Computed values

formula & symmetry & system & functional & remark & result & lab value \\
\hline
Al3Ga2Sb5 & I-4m2, No. 119 & at p = 6 GPa & PBE & - & volume 27.3 Å³ per atom & - \\
Al2InSb3 & P3m1, No. 156 & at p = 3 GPa & LDA & - & hole mass (harmonic mean over directions) 0.133 m_e & - \\
Fe3NiPt & P4mm, No. 99 & uniaxial ε_[001] = +2.4%, ε_⊥ = 0 & PBEsol & doubtful & density of states within about 0.2 eV of the Fermi level 0.789 states/eV per atom; spin polarisation near the Fermi level -48.28 %; energy relative to the unstrained cell 5.420 meV/atom & - \\
TiSn3S4Se4 & Cm & -3% uniaxial strain along [100] & PET-OMAD-S (machine-learned potential) & - & volume 23.4 Å³ per atom & - \\
zinc-blende aluminium phosphide & F-43m, No. 216 & shear strain of +1.12% between the [110] and [001] directions & LDA & - & mean distance to the nearest neighbour 2.348 Å; shortest distance from P to its first shell of neighbours 2.348 Å; longest distance from P to its first shell of neighbours 2.358 Å & - \\
Hg2Ca2AsSb & P4mm & - & rVV10 & - & density of states within about 0.2 eV of the Fermi level 0.148 states/eV per atom & - \\
MoO6W & P4/mmm, No. 123 & - & PBE & - & bulk modulus 222 GPa & - \\
AlGa2LuO6 & Cm, No. 8 & - & MACE-MPA-0+D3(BJ) (machine-learned potential) & - & formation energy -2.77 eV per atom & - \\
CdZnS2 & P3m1 & -1.2% uniaxial strain along [1-100] & Stillinger-Weber (force field) & - & energy relative to the unstrained cell 1.103 meV/atom; uniaxial stress, positive in tension -1.322 GPa & - \\
wolframite-type magnesium tungsten oxide & P2/c, No. 13 & biaxially strained by +1.6% in the (100) plane, cell otherwise fixed & r2SCAN & - & mean electron effective mass 2.35 electron masses & - \\
ReMoO6 & P4/mmm & +2% biaxial strain in the (001) plane, other dimensions held & CHGNet 0.3.0 (machine-learned potential) & - & energy relative to the unstrained cell 13.94 meV/atom; mean in-plane stress, positive in tension 7.854 GPa & - \\
Ba2Ni4O11Y2 & Cmmm, No. 65 & - & PBE+U & - & net magnetic moment 0.21 μB per atom & - \\
Ga3In2P5 & R3m, No. 160 & - & GFN1-xTB (tight binding) & - & elastic constant C44 28.85 GPa & - \\
praseodymium mononitride (PrN) & Fm-3m, No. 225 & - & LDA & - & density of states at the Fermi level 3.958 states/eV per atom; mean Fermi velocity 0.414 10⁵ m/s; spin polarisation near the Fermi level 99.52 %; largest spin moment on one atom 2.271 μB & - \\
chromium orthoniobate (CrNbO4) & Cmmm, No. 65 & spins antiparallel between neighbouring (001) planes & PBEsol+U & doubtful: it includes the strain energy of another functional's geometry & energy relative to the ferromagnetic start 2.13 meV per Cr atom & - \\
hafnium orthosilicate (HfSiO4) & C2, No. 5 & - & PBEsol & - & density 3.264 g/cm³; mean distance to the nearest neighbour 1.698 Å; lattice constant a 5.810 Å; lattice constant b 10.06 Å; lattice constant c 9.415 Å; β of the conventional cell 90.00 ° & HfSiO4 (hafnon, zircon type, I41/amd): density = 7 g/cm³ \\